Q: What does DFT-HSE06 give for ZnAlSbTe [Pmm2]?
A: The theoretical minimum direct energy gap is 1.54 eV.

Task: estimate the G0W0@r²SCAN, with the vacuum from r²SCAN result for the (121) surface of ScAlO3 perovskite [Pnma].
Answer: G0W0 electron affinity of the most stable surface 1.30 eV and G₀W₀ ionization energy (IE) of the lowest-energy facet 8.98 eV